Simulation summary

Q: What does harmonic transition-state theory on RPBE//rev-vdW-DF2 give for CH$_3$C(CH$_2$)NC(CH$_3$)N* → CH$_3$C(CH$_2$)N* + CH$_3$CN* on Cu(111)?
A: The log10 k$_f$(200 °C) in s⁻¹ is -1.3, the log10 k$_f$(300 °C) in s⁻¹ is 1.3, the log10 k$_f$(400 °C) in s⁻¹ is 3.2 and the log10 of the reverse reaction rate per site in s⁻¹ at unit coverages and 300 °C is 4.8.